[PET-OMAD-S (machine-learned potential)] BiIn2Pt4Ti4Sb (No. 82), [110] axis strained by +4.5%, remaining dimensions unchanged: energy relative to the unstrained cell = 25.07 meV/atom, uniaxial stress, positive in tension = 8.671 GPa